Ba$_2$Sr$_2$AsSbI$_2$ [P2/m, #10] was studied in GGA-PBEsol (remark: doubtful), where its reciprocal of the direction-averaged inverse hole effective mass equals 0.554 m_e.
Ra$_2$YBiO$_6$ [C2/m, #12] was studied in r²SCAN (remark: doubtful), where its reciprocal of the direction-averaged inverse hole effective mass equals 1.460 m_e, its G$_H$ equals 76.38 GPa, its VRH Young's modulus equals 190.4 GPa, its Poisson's ratio (Hill) equals 0.247 and its speed of sound (longitudinal, polycrystalline) equals 5.146 km s⁻¹.
Within optPBE-vdW, MgCuInTe$_3$ [Cm, #8] (remark: doubtful) is found to have a reciprocal of the direction-averaged inverse hole effective mass of 0.211 m_e.
Within mTASK, Cs$_2$Pt$_3$Te$_4$ [Fmmm, #69] is found to have a reciprocal of the direction-averaged inverse hole effective mass of 1.001 m_e.
ordered Rb$_2$S$_{0.5}$Se$_{0.5}$ [P4/mmm, #123] was studied in r²SCAN (remark: doubtful), where its reciprocal of the direction-averaged inverse hole effective mass equals 2.898 m_e.
KBaSb [P4/nmm, #129] was studied in r²SCAN (remark: doubtful), where its reciprocal of the direction-averaged inverse hole effective mass equals 1.098 m_e.
Cd2HgZnS3Se [Pm] was studied in mBJ, where its reciprocal of the direction-averaged inverse hole effective mass equals 0.526 m_e.
ScAlPAs [P$\bar{4}$m2, #115] was studied in r²SCAN, where its reciprocal of the direction-averaged inverse hole effective mass equals 0.899 m_e.
CsRbAu$_2$Te$_2$Se$_4$ [C2, #5] was studied in r²SCAN, where its reciprocal of the direction-averaged inverse hole effective mass equals 0.844 m_e, its highest zone-center phonon frequency of the computed cell equals 231.4 cm⁻¹ and its formation energy referenced to the C2/c phases of CsAuTeSe$_2$ and RbAuTeSe$_2$ equals 3.116 meV per atom.
Within r²SCAN, Ag$_2$SrSnCl$_6$ [R3, #146] (remark: doubtful) is found to have a reciprocal of the direction-averaged inverse hole effective mass of 1.634 m_e.
Al4AsSb3 [P-4m2] was studied in SCAN, where its reciprocal of the direction-averaged inverse hole effective mass equals 0.202 m_e.
BaPO3 [R3m] was studied in GGA-PBEsol (remark: doubtful), where its reciprocal of the direction-averaged inverse hole effective mass equals 5.787 m_e.
Within LDA, LiMgSeI [R3m, #160] is found to have a reciprocal of the direction-averaged inverse hole effective mass of 0.588 m_e.
Al$_6$PAs$_2$Sb$_3$ [P3m1, #156] was studied in GGA-PBEsol, where its reciprocal of the direction-averaged inverse hole effective mass equals 0.245 m_e, its G$_H$ equals 33.67 GPa, its VRH Young's modulus equals 85.62 GPa, its c$_{11}$ equals 112.2 GPa and its c$_{12}$ equals 38.77 GPa.
Within LDA (VWN), ordered AlSb$_{0.5}$As$_{0.5}$ [P$\bar{4}$m2, #115] (1 + 1 superlattice) is found to have a reciprocal of the direction-averaged inverse hole effective mass of 0.177 m_e.
Within GGA-PBEsol, LiZnPO$_4$ [I$\bar{4}$, #82] is found to have a reciprocal of the direction-averaged inverse hole effective mass of 2.741 m_e, a G$_H$ of 28.39 GPa, a VRH Young's modulus of 74.42 GPa, a c$_{11}$ of 93.10 GPa and a c$_{12}$ of 40.77 GPa.
SnSi$_5$C$_6$ [Pmm2, #25] was studied in GGA-PBEsol, where its reciprocal of the direction-averaged inverse hole effective mass equals 0.596 m_e, its G$_H$ equals 162.3 GPa, its VRH Young's modulus equals 384.7 GPa, its Poisson's ratio (Hill) equals 0.185 and its calculated Vickers hardness (empirical relation) equals 24.50 GPa.
rock-salt NaBr (+2% uniaxial strain along [110]) was studied in GGA-PBEsol, where its reciprocal of the direction-averaged inverse hole effective mass equals 1.005 m_e, its strain energy per atom equals 0.603 meV per atom and its uniaxial stress σ (positive in tension) equals 0.527 GPa.
Within r²SCAN, SnPbCd$_2$SeTe$_3$ [Pm, #6] is found to have a reciprocal of the direction-averaged inverse hole effective mass of 0.661 m_e, a highest zone-center phonon frequency of the computed cell of 167.2 cm⁻¹ and a formation energy referenced to the Pm phases of Pb$_2$Cd$_2$SeTe$_3$ and Sn$_2$Cd$_2$SeTe$_3$ of -4.000 meV per atom.
K$_2$H$_6$SiO$_6$ [R$\bar{3}$, #148] was studied in TASK (remark: doubtful), where its reciprocal of the direction-averaged inverse hole effective mass equals 6.590 m_e.
Sr$_4$N$_2$HBr [R$\bar{3}$m, #166] was studied in r²SCAN (remark: doubtful), where its reciprocal of the direction-averaged inverse hole effective mass equals 3.308 m_e.
BaTiTa$_2$O$_8$ [P$\bar{3}$m1, #164] was studied in MS0 (remark: doubtful), where its reciprocal of the direction-averaged inverse hole effective mass equals 2.557 m_e.
Within GGA-PBEsol, LiSrSb [P4/nmm] (remark: doubtful) is found to have a reciprocal of the direction-averaged inverse hole effective mass of 0.263 m_e.
Within SCAN+rVV10, Ca2CdTe3 [P-3m1] is found to have a reciprocal of the direction-averaged inverse hole effective mass of 0.426 m_e.